CsYP2Se6 in P312
functional: r2SCAN+rVV10
computed Kane energy at the minimum direct band gap: 0.04 eV